First-principles data

the reaction AlH2(N(CH3)3)* → AlH2* + N(CH3)3* on Ru(0001) by RPBE//rev-vdW-DF2 -> energy barrier for the surface reaction from the adsorbed initial state 1.24 eV
reaction Mo(N(CH3)2)4* → Mo(CH3NCH2)(N(CH3)2)3* + H* on Mo(110) precovered with 4.6 H per nm², 1.75 nm² surface supercell by rev-vdW-DF2 (remark: this method missed its lab check on clean surfaces' barriers) -> energy barrier for the surface reaction from the adsorbed initial state 0.34 eV, apparent activation energy relative to the gas-phase reactant -3.47 eV, ΔEa,app (covered − clean), with gas-phase reference states 0.15 eV